We ran DFT-PBEsol on hexagonal ordered Hf0.5Zr0.5Fe2 (space group No. 187) and found that its calculated band gap is 0.00 eV. When orthorhombic ordered As2S2Te0.5Se0.5 (space group No. 44) is calculated with PBE0@PBE, the calculated band gap is 2.84 eV.